r²SCAN gives B6C (R-3m) (at 300 K) a size of cubic forces relative to harmonic forces in per cent for classical thermal motion of 13, a four-phonon percentage of the total scattering rate of heat-carrying phonons of 1 and a percentage of lattice thermal conductivity from wave-like tunnelling of 0.00.
r2SCAN+U predicts that manganese gallate (Fd-3m) (at 600 K) has an ω at 50% κph accumulation (100 nm grains) of 87 cm^-1 and an ω at 90% κph accumulation (100 nm grains) of 263 cm^-1.
r²SCAN gives Ni9Ge2S2 (I-4m2) a room-temperature resistivity of 56.0 μΩ·cm.
PBEsol on HSE06 bands + spin-orbit coupling predicts that electrons in InSiTe3 (P-31m) has a phonon cutoff energy of 60 meV.